Calculated properties

PBEsol predicts that a (100)-oriented hafnium germanate surface (space group P-42_1m) (11.6 Å slab) has a surface energy of 1.15 J m⁻².
HSE06 gives a (001)-oriented monoclinic wolframite-type cupric tungstate surface (5.0 Å slab) (remark: not the ground state) a surface energy of 0.55 J m⁻².
PBEsol predicts that a (010)-oriented AgBi2FO3 surface (space group P2_1/m) (7.1 Å slab) has a surface energy of 0.37 J m⁻².
MACE-MPA-0 (machine-learned potential) gives a (010)-oriented BeK2O2 surface (space group P2_1/c) (5.7 Å slab) a surface energy of 0.34 J m⁻².
PET-OMat-S (machine-learned potential) predicts that a (0001)-oriented Al4Pt2Ti surface (space group R-3m) (13.8 Å slab) has a surface energy of 1.43 J m⁻².
PET-OMat-S (machine-learned potential) predicts that a (110)-oriented chromium monosilicide surface (space group P4/nmm) (10.6 Å slab) has a surface energy of 1.79 J m⁻².
HSEsol gives a (100)-oriented dicalcium cuprate surface (space group Immm) (4.8 Å slab) (remark: doubtful: it includes the strain energy of another functional's geometry) a surface energy of 1.81 J m⁻².
vdW-DF-C09 gives a (001)-oriented dipotassium hexabromoosmate surface (space group C2/m) (11.9 Å slab) (remark: doubtful: it includes the strain energy of another functional's geometry) a surface energy of 0.21 J m⁻².